Within DFT-r2SCAN, Ca3TeO6 [R-3] is found to have a n(Te 5s) per atom summed over filled states of 0.7, a tellurium 5s band centre (filled states only, valence band top at zero) of -8.57 eV, a n(Te 5p) per atom summed over filled states of 1.2, a tellurium 5p band centre (filled states only, valence band top at zero) of -4.63 eV, a n(O 2p) per atom summed over filled states of 5.2 and an oxygen 2p band centre (filled states only, valence band top at zero) of -1.68 eV.
Rh4SnSi3 [Pm] was studied in DFT-r2SCAN, where its product of resistivity and electron mean free path along the least favourable axis equals 55.8 ×10⁻¹⁶ Ω m².
Within DFT-r2SCAN, CaZrCu2 [P4/mmm] is found to have a spectral extent of optical hyperbolicity of 0.00 eV and an average imaginary part of the interband relative permittivity (800–2500 nm) of 26.
Sr6Ga2N [P21/c] was studied in DFT-r2SCAN, where its elastic stiffness constant C44 equals 21.2 GPa, its elastic stiffness constant C55 equals 16.5 GPa, its elastic stiffness constant C66 equals 14.7 GPa, its elastic stiffness constant C15 equals -0.5 GPa, its elastic stiffness constant C25 equals -2.8 GPa and its elastic stiffness constant C35 equals 2.5 GPa.